r²SCAN ΔSCF run on amorphous InGaZnO₄, O atom (of those within 4 Å) whose 1s level changes most at an O vacancy holding one H (charge +1) (remark: not checked against measurements; a learned potential made the glass; some sites aren't minima in HSE06; some sites include a lasting rearrangement of the glass) finished: 1σ spread of the O 1s core-level binding-energy shift over 48 sites = 0.38 eV
LAK ΔSCF on r²SCAN geometries run on amorphous In-Ga-Zn oxide (In:Ga:Zn = 2:1:2), hydroxyl's O at interstitial H (charge +1) (remark: a learned potential made the glass; some sites aren't minima in HSE06; some sites include a lasting rearrangement of the glass) finished: 1σ spread of the O 1s core-level binding-energy shift over 14 sites = 0.44 eV